First-principles data

| Compound | Space group | System | Functional | Remark | Result |
|---|---|---|---|---|---|
| Hf2MoSi2Ta (110) | Pmc2_1, No. 26 | t_film = 9.7 Å | HISS | - | work function 3.13 eV |
| Ag5Al3 (11-20) | R3m, No. 160 | t_film = 5.8 Å | DFT-PBEsol | - | D(E) averaged from about 0.2 eV below to about 0.2 eV above EF 0.293 states/eV per atom |
| EuSnF7 | P21 | (001) surface, 8.1 Å film | DFT-HSE06 | - | IP 11.97 eV |
| MgScSe2 | P-3m1, No. 164 | Cl at the Se position (next to 3 Mg and 3 Sc), 1/18 substitution | DFT (LDA) | - | D(E) averaged from about 0.4 eV below to about 0.4 eV above EF 0.428 states/eV per atom |
| Br6CrMgRb (11-20) | P312, No. 149 | t_film = 13.3 Å | PET-OMat-S (machine-learned potential) | - | surface energy σ 0.15 J/m2 |
| Al5GaInP7 | R3m, No. 160 | - | DFT-HSE06 | - | theoretical largest energy gap near the Fermi level 1.786 eV; theoretical highest occupied to lowest unoccupied eigenvalue gap 1.786 eV |
| Y3ScAl4 | P4/mmm | (110) surface, 12.4 Å film | r2SCAN+D3(BJ)-ATM | - | work function 3.52 eV |
| InN2Sc3Zn2 | Amm2, No. 38 | - | DFT-PBEsol | - | heat of formation -0.93 eV atom⁻¹ |
| Cu2GeSe3 (100) | Cmc2_1, No. 36 | t_film = 11.7 Å | r2SCAN+D3(BJ)-ATM | - | surface energy σ 0.38 J/m2 |
| MoN2 | P-6m2 | As substituting for N, 1 in 36 | DFT-HSE06 | - | theoretical largest energy gap near the Fermi level 1.248 eV; theoretical highest occupied to lowest unoccupied eigenvalue gap 1.248 eV |
| FHSr | P4/nmm, No. 129 | - | DFT-PBEsol | - | volume per atom 16.1 Å³ per atom |
| Ga3NAsSb | Imm2 | (100) surface, 7.5 Å film | PET-OMat-S (machine-learned potential) | - | surface energy σ 0.29 J/m2 |
| C3HfN3Nb5 | P3m1, No. 156 | neutral antisite C on the N sublattice (site 2 of 3), simulation box of 48 atoms | DFT-PBEsol | - | D(E) averaged from about 0.4 eV below to about 0.4 eV above EF 0.338 states/eV per atom |
| AgCo7Ta4 | R-3m, No. 166 | neutral vacancy on the Co sublattice (next to 6 Co), 36-atom supercell, referenced to the pure elements | r2SCAN+rVV10 | doubtful: it includes the strain energy of another functional's geometry | energy of formation 2.07 eV |
| AsCuTe3 | P2_1, No. 4 | Bi at the As position, 1/8 substitution | DFT-r2SCAN | - | theoretical highest occupied to lowest unoccupied eigenvalue gap 0.142 eV |
| GaIn3Se4 | R3m, No. 160 | Sn at the In position (site 2 of 3), 1/12 substitution | r2SCAN+rVV10 | doubtful: the moment doesn't fit the electron count, so bands are partly filled on this k-mesh | theoretical largest energy gap near the Fermi level 0.289 eV; theoretical highest occupied to lowest unoccupied eigenvalue gap 0.000 eV |